DFT results

Formula	Space group	Method	Result
La2MgPt2Al3	Cm	DFT-r2SCAN	mean Bader atomic volume of lanthanum 24.1 Å³; mean Bader atomic volume of magnesium 8.7 Å³; mean Bader atomic volume of platinum 37.1 Å³; mean Bader atomic volume of aluminum 14.4 Å³
C₁₅H₁₉NO₃S	P-1	r2SCAN+rVV10	mean Bader atomic volume of carbon 8.7 Å³; mean Bader atomic volume of hydrogen 6.1 Å³; mean Bader atomic volume of oxygen 14.9 Å³; mean Bader atomic volume of nitrogen 12.7 Å³; mean Bader atomic volume of sulfur 26.1 Å³
Ba₃Ag₂In₃	C2/m	DFT-r2SCAN	mean Bader atomic volume of barium 31.3 Å³; mean Bader atomic volume of silver 27.6 Å³; mean Bader atomic volume of indium 40.7 Å³
Mn₃Pt₁₂Si	P4/mmm	DFT-r2SCAN	mean Bader atomic volume of manganese 9.6 Å³; mean Bader atomic volume of platinum 16.5 Å³; mean Bader atomic volume of silicon 10.4 Å³
LaScNi₂Ge₂	P-3m1	DFT-r2SCAN	mean Bader atomic volume of lanthanum 22.8 Å³; mean Bader atomic volume of scandium 10.2 Å³; mean Bader atomic volume of nickel 16.4 Å³; mean Bader atomic volume of germanium 21.4 Å³
ScRuSi	Pnma	DFT-r2SCAN	mean Bader atomic volume of scandium 10.7 Å³; mean Bader atomic volume of ruthenium 21.3 Å³; mean Bader atomic volume of silicon 15.8 Å³
MgAs₂	P2₁/c	r2SCAN+rVV10	mean Bader atomic volume of magnesium 7.6 Å³; mean Bader atomic volume of arsenic 35.9 Å³
La₅AuGa₂	I4/mcm	DFT-r2SCAN	mean Bader atomic volume of lanthanum 28.4 Å³; mean Bader atomic volume of gold 38.3 Å³; mean Bader atomic volume of gallium 29.5 Å³
Sr₂PbSe₃	Immm	r2SCAN+rVV10	mean Bader atomic volume of strontium 19.4 Å³; mean Bader atomic volume of lead 26.2 Å³; mean Bader atomic volume of selenium 38.3 Å³
Sc2MoMn	P4mm	DFT-r2SCAN	mean Bader atomic volume of scandium 16.3 Å³; mean Bader atomic volume of molybdenum 24.6 Å³; mean Bader atomic volume of manganese 20.2 Å³
molybdenum sulfoselenide (MoSeS)	P-6m2	r2SCAN+rVV10	mean Bader atomic volume of molybdenum 13.1 Å³; mean Bader atomic volume of selenium 23.2 Å³; mean Bader atomic volume of sulfur 21.6 Å³
Rh₃Sb	P6₃/mmc	DFT-r2SCAN	mean Bader atomic volume of rhodium 15.0 Å³; mean Bader atomic volume of antimony 15.7 Å³
Ti₄CrCo₃	P4/mmm	DFT-r2SCAN	mean Bader atomic volume of titanium 10.2 Å³; mean Bader atomic volume of chromium 17.0 Å³; mean Bader atomic volume of cobalt 16.9 Å³
Sr₈AuBi₅	I-4	r2SCAN+rVV10	mean Bader atomic volume of strontium 22.1 Å³; mean Bader atomic volume of gold 46.7 Å³; mean Bader atomic volume of bismuth 56.8 Å³
BaZrTeO₆	P-31c	DFT-r2SCAN	mean Bader atomic volume of barium 26.2 Å³; mean Bader atomic volume of zirconium 10.4 Å³; mean Bader atomic volume of tellurium 8.6 Å³; mean Bader atomic volume of oxygen 16.7 Å³
Rb₃Ce₃NpS₈	R-3m	r2SCAN+rVV10	mean Bader atomic volume of rubidium 28.6 Å³; mean Bader atomic volume of cerium 20.7 Å³; mean Bader atomic volume of neptunium 19.4 Å³; mean Bader atomic volume of sulfur 34.7 Å³